| crystal | system | method | remark | log10 of the net rate per site in s⁻¹ at 150 °C, ignoring competing reactions | log10 of the net rate per site in s⁻¹ at 250 °C, ignoring competing reactions | log10 of the net rate per site in s⁻¹ at 350 °C, ignoring competing reactions |
|---|---|---|---|---|---|---|
| amorphous HfO2 with 6.7 OH per nm² | reaction O-H* + HfCp2Me2 → O-Hf(C5H5)Me2* + CpH (HfCp2Me2 = bis(cyclopentadienyl)dimethylhafnium) at a full inhibitor layer of bis(dimethylamino)dimethylsilane (bound by SiMe2(NMe2)2 + H* → SiC4H12N* + C2H7N; 1.7 per nm²), less one molecule per cell,, 1.19 nm² cell, gas at 10 Pa | transition-state theory on r2SCAN+rVV10 | not checked against measurements; from a constrained structure, not a true saddle; includes a rearrangement of the surface; one patch of a glass that a learned potential made; with estimated vibrations | -12.2 | -10.3 | -9.1 |